formula & case & method & remark & ¹¹⁵In quadrupolar coupling constant C_Q [MHz] \\
\hline
amorphous InGaZnO4 (cooled at 3 K/ps) & In atom (bonded to 5 O; 2.81 Å from the defect) at interstitial H (charge -1; as H on metal; nearest metals Zn at 1.7 Å, In at 1.8 Å, In at 2.8 Å, Ga at 3.3 Å and Zn at 3.5 Å) & HSE06 on r2SCAN geometries & such values missed their lab check, which had only other elements; a learned potential made the glass; usually not the lowest form at this charge & -165 \\